First-principles data

With LDA on r²SCAN geometries, we obtain for the antiphase boundary on (112) in cubic zinc telluride (ZnTe) [No. 216] (rigidly shifted along the boundary plane from the ideal structure, averaged over two inequivalent boundaries) (remark: not checked against measurements; an electronic state is unsure) a fault energy per unit area of 1318 mJ/m².

With PBEsol on r²SCAN geometries, we obtain for the coherent twin boundary on (111) in cubic gallium(III) antimonide (GaSb) [No. 216] (ortho-twin) (remark: not checked against measurements) a fault energy per unit area of 21.0 mJ/m².